With DFT (r2SCAN), we obtain for KEr2Cu3Se5 (Cmcm) a mean atoms-in-molecules (AIM) basin volume for K of 20.9 Å³, a mean atoms-in-molecules (AIM) basin volume for Er of 15.0 Å³, a mean atoms-in-molecules (AIM) basin volume for Cu of 14.7 Å³ and a mean atoms-in-molecules (AIM) basin volume for Se of 29.9 Å³. With r2SCAN+U, we obtain for BaVWO6 (C2) a mean atoms-in-molecules (AIM) basin volume for Ba of 25.5 Å³, a mean atoms-in-molecules (AIM) basin volume for V of 6.9 Å³, a mean atoms-in-molecules (AIM) basin volume for W of 8.7 Å³ and a mean atoms-in-molecules (AIM) basin volume for O of 15.2 Å³.